DFT results

rVV10 gives a sheet of SnZrO3 (space group R-3) (3 layers) a conduction band minimum below the vacuum level of 2.77 eV.
LDA predicts that the (110) surface of Ta3Cr (space group P4/mmm) (6.7 Å film) has a vacuum work function of 4.56 eV.